Computed values

| compound | symmetry | functional | shear modulus [GPa] | E [GPa] |
|---|---|---|---|---|
| Cd2Ge2AsP3 | C2, monoclinic | r²SCAN+rVV10 | 37 | 94 |
| SrAgAs | P63/mmc, hexagonal | r2SCAN meta-GGA | 35 | 87 |
| KBa2O | Cmme, orthorhombic | r²SCAN+rVV10 | 3 | 9 |
| Rb2PdP2 | Cmcm | r2SCAN meta-GGA | 12 | 31 |